Calculated properties

At the HSE06 level, AuCuRb₄Cl₈ (Cmmm, #65) shows a calculated minimum direct band gap of 0.83 eV.